* amorphous In-Ga-Zn oxide (In:Ga:Zn = 3:1:2), O atom (bonded to 3 In and 1 Ga; to 2 In and 1 Ga without the defect; 2.28 Å from the defect) at interstitial H (charge -1; as H on metal; nearest metals Ga at 1.7 Å, In at 1.9 Å, In at 2.3 Å, Zn at 3.2 Å and Ga at 3.5 Å): r2SCAN (remark: not checked against measurements; a learned potential made the glass; usually not the lowest form at this charge; without the cell's charged background, about 0.2 eV higher per unit of positive charge; with the core hole its sign may differ) initial-state O 1s binding-energy shift (relative to its element's mean in the defect-free film) -0.17 eV, initial-state O 1s binding-energy shift (relative to the same atom without the defect) -0.27 eV
* amorphous Si3N4 with 4.3 NH2 and 4.3 NH per nm², band of the Si-N stretch of NH2 bonded to Si (2 modes per cell) at the reacting site after the step N-H* + Hf(NMe2)4 → N-Hf(NMe2)3* + HNMe2, 1.2 nm² cell: PBEsol (remark: one small patch, and a learned potential made the glass; the product may have lower forms) mean length of the stretching bonds 1.733 Å
* C (Fd-3m), B on C's site next to interstitial C, in its lowest form at each charge: r2SCAN relaxation volume (charge 0) 11.7 Å³, slope of the formation energy with tensile biaxial strain in the (001) plane (charge 0, minimum over orientations) -710 meV/%, slope of the formation energy with tensile biaxial strain in the (001) plane (charge 0, maximum over orientations) -338 meV/%, slope of the formation energy with tensile strain under uniaxial stress along [110] (charge 0, minimum over orientations) -490 meV/%, slope of the formation energy with tensile strain under uniaxial stress along [110] (charge 0, maximum over orientations) -147 meV/%
* reaction Ir(EtCp)(cod)* → Ir(cyclo[C(CHCH3)CHCHCHCH])(cod)* + H* on Ir(211), cod: 1,5-cyclooctadiene: harmonic transition-state theory on RPBE//rev-vdW-DF2 (remark: an adsorbate's ring lies on the surface, and has nearly left its metal) log10 of the forward rate constant in s⁻¹ (200 °C) 5.6, log10 of the forward rate constant in s⁻¹ (300 °C) 7.0, log10 of the forward rate constant in s⁻¹ (400 °C) 8.0, log10 of the backward rate constant in s⁻¹ (300 °C, per site at unit coverages) -6.9
* cubic Ta (Im-3m), substitutional Co on the Ta site at the maximum of the generalized stacking fault energy (GSFE) curve for 1/2[1-11] slip on the (110) plane: r2SCAN (remark: not checked against measurements) segregation energy (on the site nearest the fault plane, negative if bound) 0.001 eV, change in the fault energy per 1% of sites (estimated for a dilute random solution) 2.5 mJ/m²
* (CH3)2NNH2 adsorbed on Ru(0001) precovered with 1.3 hfac per nm², 1.59 nm² cell, hfac: hexafluoroacetylacetonate: RPBE//rev-vdW-DF2 (remark: the same calculation in rev-vdW-DF2 missed its lab check on clean surfaces) adsorption energy (negative if bound) -0.94 eV
* TS3 for Ge–O cleavage by HF in the GeO cluster model Ge(OH)-OGeOH in aqueous solution, 3 further explicit waters, etchant at 1 mol/L, associative path; at this point: H transfer: ωB97M-V/SMD//B3LYP-D4 Ge-O Wiberg bond order (bond to the leaving group) 0.60, intrinsic atomic orbital charge on the central Ge 0.88 e, intrinsic atomic orbital charge on the leaving O -0.83 e
* α-cristobalite SiO2(101) with a single-silanol surface concentration of 4.9 × 10¹⁴ cm⁻², reaction O-Ti(OEt)3* + H → O-Ti(OEt)2* + EtOH (ligand's removal by a hydrogen atom; following O-H* + Ti(OEt)4 → O-Ti(OEt)3* + EtOH; the grafted Ti is bonded to one O of the surface), computational cell spanning 1.63 nm^2: r²SCAN+rVV10 (remark: not checked against measurements) activation barrier (from the adsorbed state) 0.19 eV, transition-state energy (relative to the separated reactants) 0.09 eV, reverse barrier (from the adsorbed products) 1.00 eV, overall barrier (largest rise from any state to a later one, desorption included) 0.73 eV
* tetragonal PbTiO3 (P4mm), Ir on Pb's site: r2SCAN distance from the Ir atom to its nearest neighbour, O (charge +3) 1.93 Å, displacement of the Ir atom from the lattice site (charge +3) 0.60 Å, distance from the Ir atom to its nearest neighbour, O (charge +2) 1.90 Å, displacement of the Ir atom from the lattice site (charge +2) 1.23 Å, distance from the Ir atom to its nearest neighbour, O (charge +1) 1.97 Å, displacement of the Ir atom from the lattice site (charge +1) 1.24 Å
* gaseous B(iPr)3, name: triisopropylborane: G0W0@ωB97X-D3(BJ)//ωB97X-D3(BJ) binding energy of occupied level 1 (counted from the highest, with levels of like energy grouped) 9.9 eV, binding energy of occupied level 2 (counted from the highest, with levels of like energy grouped) 11.9 eV, binding energy of occupied level 3 (counted from the highest, with levels of like energy grouped) 12.0 eV, binding energy of occupied level 4 (counted from the highest, with levels of like energy grouped) 12.3 eV, binding energy of occupied level 5 (counted from the highest, with levels of like energy grouped) 12.6 eV, binding energy of occupied level 6 (counted from the highest, with levels of like energy grouped) 13.5 eV
* interstitial O near the interface of SiO2 on Si0.5Ge0.5(001) strained to Si, 0.3 Å into the amorphous SiO2 from interface 1, bonded to 2 Si at charge 0, bonded to 2 Si at charge -2: HSE06 (remark: one site in one model; its rebonding leaves an atom further out short of a bond; this method missed its lab check) isotropic Si-29 hyperfine coupling of the atom with the most spin (charge state -1) -333.0 MHz
* hydrolytic Si–H bond scission in Si(SiH3)F2–H promoted by the acid H3O⁺ in aqueous solution (silicon cluster model), associative pathway, 3 additional explicit waters, etchant concentration 1 mol/L: DLPNO-CCSD(T)/CBS//B3LYP-D4 plus ωB97M-V/SMD solvation (remark: this method missed its lab check; the change with temperature is unreliable; probably too high, as the hydronium must stay beside the bond) log10 of the Eyring rate per bond in s⁻¹ (80 °C, 1 mol/L of etchant) -5.6, log10 of the Eyring rate per bond in s⁻¹ (160 °C, 1 mol/L of etchant) -4.1